Calculated properties

crystal; symmetry; system; functional; remark; result; observed
CuH6N2Br; C2/c; Zn substituting for Cu, 1 in 4; SevenNet-l3i5+D3(BJ) (machine-learned potential); -; substitution energy -0.4 eV; -
tetragonal C5HfTi4; No. 87; (1 0 0) slab, 10.3 Å thick film; hybrid DFT (HSE06); -; theoretical E_gap 0.0 eV; -
PbZrO3; R-3; -; r2SCAN+rVV10; -; electron effective mass 0.97 m_0; -
cubic PPdSr; No. 198; (0 0 1) slab, 9.5 Å thick film; DFT (r2SCAN); -; "mean NN distance 2.546 angstrom; slab thickness between the outermost nuclei 8.604 angstrom; shortest nearest-neighbor distance 2.258 angstrom"; -
Ag2CdGeS4; Pmn21; P substituting for S (site 1 of 3), 1 in 16; hybrid DFT (HSE06); doubtful; theoretical widest band gap in the vicinity of the Fermi level 0.941 eV; undoped Ag2CdGeS4 (orthorhombic): band gap 2.32 eV
hexagonal Ir3LaPt2; No. 191; neutral iridium-on-platinum antisite defect (Ir(Pt)), 36-atom supercell; DFT (r2SCAN); -; "average outward movement of the atoms coordinating the defect site -0.026 angstrom; maximum host-atom displacement Δr_max 0.026 angstrom"; -
C11b AlCr2; No. 139; silicon atom occupying a chromium lattice site (Si(Cr)), substitution level 1/18; DFT (PBEsol); -; density of states within about 0.4 eV of the Fermi energy 0.772 states/eV per atom; -
orthorhombic Ga3In5; No. 69; -; DFT (PBEsol); -; "speed of sound (shear waves, polycrystal) 1.081 km s⁻¹; Debye temperature from elastic constants 128.8 K"; -